Calculated properties

## amorphous InGaZnO4 (cooled at 270 K/ps), O atom (neighbours Ga at 1.82 Å (which has 4 O), Zn at 1.93 Å (4 O), In at 2.11 Å (4 O); 2.73 Å from the defect) at an O vacancy (charge +1; the missing O was bonded to 1 In and 3 Zn; nearest metals In at 1.8 Å, Zn at 2.2 Å, Zn at 2.4 Å, Zn at 2.5 Å and Ga at 3.5 Å)
r²SCAN results
remark: a learned potential made the glass; it may ionize in a larger cell; this form is never the stable one in HSE06
net s spin on the atom (in its PAW sphere): 0.009 electrons
net p spin on the atom (in its PAW sphere): 0.049 electrons

## amorphous In-Ga-Zn oxide (In:Ga:Zn = 1:3:2), Ga atom (neighbours O at 1.82, 1.83 and 1.85 Å; nearest metal Ga at 2.91 Å; 1.92 Å from the defect) with the most spin in its sphere at an O vacancy (charge +1; the missing O was bonded to 2 Ga and 1 Zn; nearest metals Ga at 1.6 Å, Ga at 1.9 Å, Zn at 2.1 Å, Zn at 3.8 Å and Ga at 3.8 Å)
LAK on r2SCAN geometries results
remark: a learned potential made the glass; this form is never the stable one in HSE06
net s spin on the atom (in its PAW sphere): 0.059 electrons
net p spin on the atom (in its PAW sphere): 0.082 electrons
net d spin on the atom (in its PAW sphere): 0.012 electrons

## amorphous In-Ga-Zn oxide (In:Ga:Zn = 1:2:1), In atom (neighbours O at 2.07, 2.08, 2.12, 2.14 and 2.18 Å; nearest metal Zn at 2.87 Å; 5.19 Å from the defect) at an O vacancy holding one H (charge 0; as H on metal; the missing O was bonded to 1 In and 2 Ga; nearest metals Ga at 1.9 Å, In at 2.6 Å, Ga at 2.7 Å, In at 3.0 Å and In at 3.6 Å)
LAK on r2SCAN geometries results
remark: a learned potential made the glass; this form is never the stable one in HSE06
net s spin on the atom (in its PAW sphere): 0.000 electrons
net p spin on the atom (in its PAW sphere): 0.001 electrons
net d spin on the atom (in its PAW sphere): 0.003 electrons

## amorphous In-Ga-Zn oxide (In:Ga:Zn = 2:1:2), O atom (neighbours Ga at 1.81 Å (which has 3 O), Zn at 1.97 Å (4 O), In at 2.10 Å (6 O); 3.04 Å from the defect) at an O vacancy (charge +1; the missing O was bonded to 1 In, 1 Ga and 1 Zn; nearest metals Ga at 1.8 Å, Zn at 1.9 Å, In at 2.4 Å, Zn at 3.3 Å and Zn at 3.4 Å)
HSE06 on r2SCAN geometries results
remark: a learned potential made the glass; this form is never the stable one in HSE06
net s spin on the atom (in its PAW sphere): 0.004 electrons
net p spin on the atom (in its PAW sphere): 0.047 electrons

## amorphous indium gallium zinc oxide with an atomic ratio of In:Ga:Zn = 1:1:2, Ga atom (neighbours O at 1.85, 1.85, 1.88 and 1.89 Å; nearest metal Ga at 2.74 Å; 5.07 Å from the defect) at an O vacancy (charge +1; the missing O was bonded to 1 In, 1 Ga and 2 Zn; nearest metals In at 1.8 Å, Zn at 2.4 Å, Zn at 2.4 Å, Ga at 2.7 Å and Zn at 3.4 Å)
LAK on r2SCAN geometries results
remark: a learned potential made the glass; this form is never the stable one in HSE06
net s spin on the atom (in its PAW sphere): 0.002 electrons
net p spin on the atom (in its PAW sphere): 0.004 electrons
net d spin on the atom (in its PAW sphere): 0.001 electrons

## amorphous In-Ga-Zn oxide (In:Ga:Zn = 5:1:6), In atom (neighbours O at 2.12, 2.17, 2.18, 2.18, 2.24 and 2.24 Å; nearest metal Zn at 2.88 Å; 3.36 Å from the defect) at interstitial H (charge 0; as H on metal; nearest metals Zn at 1.7 Å, In at 2.5 Å, Zn at 3.1 Å, In at 3.1 Å and In at 3.3 Å)
LAK on r2SCAN geometries results
remark: a learned potential made the glass; the structure isn't a minimum in HSE06; this form is never the stable one in HSE06
net s spin on the atom (in its PAW sphere): -0.002 electrons
net p spin on the atom (in its PAW sphere): -0.002 electrons
net d spin on the atom (in its PAW sphere): 0.000 electrons

## a-Ga-Zn-O (cation ratio Ga:Zn = 1:5), Zn atom (neighbours O at 1.93, 1.94, 1.94 and 2.13 Å; nearest metal Zn at 2.87 Å; 7.24 Å from the defect) at an O vacancy holding one H (charge 0; as H on metal; the missing O was bonded to 1 Ga and 2 Zn; nearest metals Zn at 1.8 Å, Zn at 2.1 Å, Zn at 2.7 Å, Zn at 2.8 Å and Ga at 2.8 Å)
LAK on r2SCAN geometries results
remark: a learned potential made the glass; the structure isn't a minimum in HSE06; this form is never the stable one in HSE06
net s spin on the atom (in its PAW sphere): 0.001 electrons
net p spin on the atom (in its PAW sphere): 0.003 electrons
net d spin on the atom (in its PAW sphere): 0.003 electrons

## a-Ga-Zn-O (cation ratio Ga:Zn = 1:1), O atom (neighbours Ga at 1.85 Å (which has 4 O), Zn at 1.93 Å (3 O), Zn at 2.07 Å (4 O), Zn at 2.14 Å (4 O); 2.88 Å from the defect) at interstitial H (charge 0; as H on metal; nearest metals Zn at 1.7 Å, Zn at 1.9 Å, Ga at 3.1 Å, Zn at 3.4 Å and Ga at 3.6 Å)
r²SCAN results
remark: a learned potential made the glass; the structure isn't a minimum in HSE06; this form is never the stable one in HSE06
net s spin on the atom (in its PAW sphere): 0.002 electrons
net p spin on the atom (in its PAW sphere): 0.050 electrons

## amorphous indium gallium zinc oxide with an atomic ratio of In:Ga:Zn = 1:3:6, Ga atom (neighbours O at 1.84, 1.85 and 1.86 Å; nearest metal Zn at 2.62 Å; 3.08 Å from the defect) with the most spin in its sphere at an O vacancy holding one H (charge 0; as H on metal; the missing O was bonded to 2 Ga and 2 Zn; nearest metals Zn at 1.8 Å, Zn at 2.2 Å, Ga at 2.7 Å, Ga at 3.1 Å and Ga at 3.4 Å)
r²SCAN results
remark: a learned potential made the glass; this form is never the stable one in HSE06
net s spin on the atom (in its PAW sphere): 0.111 electrons
net p spin on the atom (in its PAW sphere): 0.100 electrons
net d spin on the atom (in its PAW sphere): 0.010 electrons

## a-Ga-Zn-O (cation ratio Ga:Zn = 5:1), Ga atom (neighbours O at 1.81, 1.90 and 1.94 Å; nearest metal Ga at 3.06 Å; 1.97 Å from the defect) with the most spin in its sphere at an O vacancy (charge +1; the missing O was bonded to 3 Ga; nearest metals Ga at 1.6 Å, Ga at 2.0 Å, Ga at 2.1 Å, Zn at 3.1 Å and Ga at 3.1 Å)
r²SCAN results
remark: a learned potential made the glass; this form is never the stable one in HSE06
net s spin on the atom (in its PAW sphere): 0.163 electrons
net p spin on the atom (in its PAW sphere): 0.121 electrons
net d spin on the atom (in its PAW sphere): -0.001 electrons

## amorphous-phase Ga2O3, Ga atom (neighbours O at 1.87, 1.90, 1.99 and 2.01 Å; nearest metal Ga at 2.75 Å; 2.1 Å from the defect) with the most spin in its sphere at interstitial H (charge 0; as a hydroxyl; nearest metals Ga at 2.1 Å, Ga at 2.5 Å, Ga at 2.6 Å, Ga at 3.0 Å and Ga at 3.0 Å)
HSE06 on r2SCAN geometries results
remark: a learned potential made the glass; it may ionize in a larger cell; this form is never the stable one in HSE06
net s spin on the atom (in its PAW sphere): 0.137 electrons
net p spin on the atom (in its PAW sphere): 0.105 electrons
net d spin on the atom (in its PAW sphere): 0.014 electrons

## amorphous In-Ga-Zn oxide (In:Ga:Zn = 3:1:2), Zn atom (neighbours O at 1.95, 1.97, 2.06 and 2.10 Å; nearest metal In at 2.94 Å; 4.24 Å from the defect) at interstitial H (charge 0; as H on metal; nearest metals Zn at 1.8 Å, In at 2.3 Å, In at 2.8 Å, Zn at 3.0 Å and Ga at 3.1 Å)
r²SCAN results
remark: a learned potential made the glass; the structure isn't a minimum in HSE06; this form is never the stable one in HSE06
net s spin on the atom (in its PAW sphere): 0.002 electrons
net p spin on the atom (in its PAW sphere): 0.002 electrons
net d spin on the atom (in its PAW sphere): 0.003 electrons

## a-In-Zn-O (cation ratio In:Zn = 1:1), In atom (neighbours O at 2.05, 2.14, 2.17, 2.23 and 2.42 Å; H at 2.12 Å; nearest metal Zn at 3.03 Å; 2.12 Å from the defect) at an O vacancy holding two H (charge +1; as two H on metals; the missing O was bonded to 2 In and 1 Zn; nearest metals Zn at 1.8 Å, In at 2.1 Å, In at 2.2 Å, In at 3.2 Å and In at 3.4 Å)
HSE06 on r2SCAN geometries results
remark: a learned potential made the glass; the structure isn't a minimum in HSE06; this form is never the stable one in HSE06
net s spin on the atom (in its PAW sphere): -0.002 electrons
net p spin on the atom (in its PAW sphere): 0.000 electrons
net d spin on the atom (in its PAW sphere): 0.002 electrons

## a-In-Ga-O (cation ratio In:Ga = 1:5), In atom (neighbours O at 2.08, 2.10, 2.15, 2.23 and 2.25 Å; nearest metal Ga at 3.08 Å; 3.14 Å from the defect) at interstitial H (charge 0; as H on metal; nearest metals Ga at 2.2 Å, Ga at 2.9 Å, In at 3.1 Å, Ga at 3.3 Å and Ga at 3.3 Å)
HSE06 on r2SCAN geometries results
remark: a learned potential made the glass; the structure isn't a minimum in HSE06; this form is never the stable one in HSE06
net s spin on the atom (in its PAW sphere): -0.001 electrons
net p spin on the atom (in its PAW sphere): -0.001 electrons
net d spin on the atom (in its PAW sphere): 0.000 electrons

## a-In-Zn-O (cation ratio In:Zn = 1:3), In atom (neighbours O at 2.09, 2.12, 2.14, 2.19 and 2.23 Å; nearest metal Zn at 2.98 Å; 2.37 Å from the defect) at an O vacancy holding one H (charge 0; as H on metal; the missing O was bonded to 2 In and 2 Zn; nearest metals Zn at 2.0 Å, In at 2.1 Å, In at 2.4 Å, Zn at 3.0 Å and Zn at 3.1 Å)
HSE06 on r2SCAN geometries results
remark: a learned potential made the glass; this form is never the stable one in HSE06
net s spin on the atom (in its PAW sphere): -0.001 electrons
net p spin on the atom (in its PAW sphere): -0.001 electrons
net d spin on the atom (in its PAW sphere): 0.000 electrons

## amorphous indium gallium zinc oxide with an atomic ratio of In:Ga:Zn = 2:3:1, O atom (neighbours Ga at 1.86 Å (which has 4 O), In at 2.13 Å (6 O), In at 2.18 Å (5 O); 3.17 Å from the defect) at an O vacancy (charge +1; the missing O was bonded to 1 In, 2 Ga and 1 Zn; nearest metals Ga at 1.8 Å, Ga at 2.3 Å, In at 2.3 Å, Zn at 2.8 Å and Ga at 3.4 Å)
LAK on r2SCAN geometries results
remark: a learned potential made the glass; this form is never the stable one in HSE06
net s spin on the atom (in its PAW sphere): 0.003 electrons
net p spin on the atom (in its PAW sphere): 0.050 electrons

## amorphous indium gallium zinc oxide with an atomic ratio of In:Ga:Zn = 1:4:1, Ga atom (neighbours O at 1.80, 1.87, 1.88 and 2.01 Å; nearest metal Ga at 3.13 Å; 3.59 Å from the defect) at an O vacancy (charge +1; the missing O was bonded to 3 Ga; nearest metals Ga at 1.8 Å, Ga at 2.0 Å, Ga at 2.2 Å, Zn at 2.9 Å and Ga at 2.9 Å)
r²SCAN results
remark: a learned potential made the glass; it may ionize in a larger cell; this form is never the stable one in HSE06
net s spin on the atom (in its PAW sphere): 0.006 electrons
net p spin on the atom (in its PAW sphere): 0.003 electrons
net d spin on the atom (in its PAW sphere): 0.000 electrons